Calculated properties

| compound | symmetry | case | theory | remark | result |
|---|---|---|---|---|---|
| aqueous cleavage of the Ge-Ge bond of Ge(GeH3)(OH)2-GeH3 (a cluster model of germanium) by acid hydrolysis with H3O⁺ | - | 3 additional explicit water molecules, 1 M etchant, direct pathway without adduct formation | ωB97M-V/SMD//B3LYP-D4 | this method missed its lab check; probably too high, as the hydronium must stay beside the bond | relative electronic energy of the pre-reactive complex (separated reactants set to zero) -53.8 kJ/mol; electronic energy of the transition state relative to the separated reactants (Ge-O forms, Ge-Ge breaks and H transfer) 105.1 kJ/mol; electronic energy of the product complex relative to the isolated reactants -47.7 kJ/mol |
| In-Ga-O in the amorphous phase (In:Ga at. ratio 3:1) | - | O atom (bonded to 1 In and 2 Ga; 3.41 Å from the defect) at an O vacancy holding two H (charge 0; as two H on metals; the missing O was bonded to 1 In and 2 Ga; nearest metals Ga at 1.9 Å, Ga at 2.0 Å, In at 2.3 Å, In at 3.2 Å and Ga at 3.2 Å) | LAK on r²SCAN geometries | such values missed their lab check; a learned potential made the glass | C_Q (e²qQ/h) of ¹⁷O 5.76 MHz |
| dissociation of Mo(NH3)(CO)* into Mo(CO)* and NH3* on Mo/N-terminated β-Mo2N(001) | - | - | rev-vdW-DF2 | this method missed its lab check | activation energy from the adsorbed reactant 1.03 eV |
| Pt13In9 | C2/m, monoclinic | relaxed using the r2SCAN functional, b the shortest axis and a the longest | HSE06 | - | average carrier speed at the Fermi level 6.17 ×10⁵ m/s |
| oxygen–nickel neutral-atom pair in isolation | - | sign convention: + for a positive Ni end, state: lowest found | scalar-relativistic r²SCAN | - | dipole moment μ at an interatomic distance of 0.125 Å -0.28 D; dipole moment μ at an interatomic distance of 0.15 Å 0.76 D; dipole moment μ at an interatomic distance of 0.2 Å 1.47 D; dipole moment μ at an interatomic distance of 0.25 Å 1.25 D; dipole moment μ at an interatomic distance of 0.3 Å 0.73 D; dipole moment μ at an interatomic distance of 0.35 Å 0.11 D |
| gas-phase reaction WF6(OMe2) → WF6 + Me2O | - | - | ωB97M-V//PBE0-D3(BJ) | this method missed its lab check; a ligand is only loosely held | bond dissociation enthalpy (BDE) at 298 K 8.9 kJ/mol; Gibbs free energy of reaction at 298 K and 1 bar -25 kJ/mol; Gibbs free energy of reaction at 500 K and 1 bar -52 kJ/mol; Gibbs free energy of reaction at 700 K and 1 bar -80 kJ/mol |
| amorphous multicomponent oxide with In, Ga and Zn cations in a mole ratio of 2:1:2 | - | Zn atom (bonded to 4 O at 1.93 to 2.09 Å), non-defective cell, melt-quench realization 4 | LAK on r²SCAN geometries | such values missed their lab check; a learned potential made the glass | zinc-67 quadrupolar coupling C_Q -27.4 MHz |
| gas-phase dissociative ionization e⁻ + HfCpF3 → HfF3⁺ + Cp + 2 e⁻ | - | - | ωB97M-V//ωB97X-D3(BJ) | not checked against measurements | reaction threshold energy from thermochemistry at 0 K 12.43 eV |
| the gas-phase abstraction Ru(cymene)(tmm) + OH → Ru(cyclo[C(C(CH3)2)CHCHC(CH3)CHCH])(tmm) + H2O | - | cymene: p-cymene, tmm: trimethylenemethane | transition-state theory with Eckart tunneling on ωB97M-V//ωB97X-D3(BJ) | not checked against measurements; overstated, as the saddle lies below the reactants | common logarithm of the high-pressure limiting rate coefficient in cm³ molecule⁻¹ s⁻¹ at 100 °C -10.2; common logarithm of the high-pressure limiting rate coefficient in cm³ molecule⁻¹ s⁻¹ at 200 °C -10.8; common logarithm of the high-pressure limiting rate coefficient in cm³ molecule⁻¹ s⁻¹ at 300 °C -11.2; common logarithm of the high-pressure limiting rate coefficient in cm³ molecule⁻¹ s⁻¹ at 400 °C -11.4 |
| aqueous cleavage of the Sn-O bond of Sn(OH)3-OZn(OH)(H2O)2 (a cluster model of an oxide of In, Ga, Zn or Sn, such as IGZO or ITO) by OH⁻ | - | hydrolysis reaction, 3 additional explicit waters, etchant concentration 1 mol/L | r²SCAN-D4/SMD//B3LYP-D4 | this method missed its lab check; the metal has fewer neighbors than in many solids, so may react far more easily than its film; the metal may hold too few waters; ωB97M-V's barriers on metals are below measured ones; forms with a further bridge, which can be much lower, were left out | activation free energy at 25 °C (largest rise from the reactants or any earlier minimum) 56.1 kJ/mol; log10 of the reaction rate per bond in 1/s from the Eyring equation at 25 °C with 1 M etchant 3.0 |
| (Mg, Si)-codoped GaN in the rocksalt structure (8.33% and 8.33% of cation sites, respectively) | - | fully relaxed, single Ga40Mg4Si4N48 SQS | PBEsol | not checked against measurements | cell parameter a 4.205 Å |
| the gas-phase dissociative ionization e⁻ + Y(SiH3)Cl2 → Y(SiH3)Cl⁺ + Cl + 2 e⁻ | - | - | r²SCAN-D4//ωB97X-D3(BJ) | not checked against measurements | reaction threshold energy from thermochemistry at 0 K 11.68 eV |
| surface reaction CCHC(O)CHC_ads → CCHCO_ads + CHC_ads over Rh(211) | - | - | optB88-vdW//rev-vdW-DF2 | not checked against measurements | reaction energy at infinite separation of the adsorbed species -0.57 eV |
| gas-phase dissociative electron attachment e⁻ + LaH(vinyl)2 → La(vinyl)2⁻ + H | - | - | ωB97M-V//ωB97X-D3(BJ) | not checked against measurements | reaction threshold energy from thermochemistry at 0 K 2.46 eV |
| indium monoantimonide | F-43m, cubic | glide on (111) with slip vector 1/6[11-2], glide set | r2SCAN | - | slip vector magnitude 2.676 Å |
| In-Ga-O in the amorphous phase (In:Ga at. ratio 1:1) | - | O atom (bonded to 3 In and 1 Ga; 3.72 Å from the defect) at interstitial H (charge -1; as H on metal; nearest metals Ga at 1.7 Å, In at 2.0 Å, Ga at 3.3 Å, In at 3.3 Å and In at 3.4 Å) | r2SCAN | such values missed their lab check; a learned potential made the glass; usually not the lowest form at this charge | C_Q (e²qQ/h) of ¹⁷O -1.37 MHz; electric-field-gradient (EFG) asymmetry η 0.87 |